Task: estimate the LDA on r²SCAN+rVV10 geometries result for a Pca2_1 HfO₂ (101) slab in vacuum (8 cation layers) (P ∥ c, 3 NH₃(ads) per face, 36 Å² cell) (remark: not checked against measurements).
Answer: relative energy of the parent bulk polymorph, referenced to bulk monoclinic P21/c 48.6 meV per cation